First-principles data

[r2SCAN meta-GGA] Zr2MnIr2NiAl2 [P-4m2]: lattice constant a = 4.388 Å, lattice constant c = 6.228 Å